Calculated properties

Task: estimate the LDA result for GaCsAsH (P3m1).
Answer: conduction-band effective mass 0.08 m₀

Q: What does r²SCAN give for NiCoPd$_2$ (C2/m)?
A: The mean distance between the palladium site and the 12 closest atoms is 2.653 Å.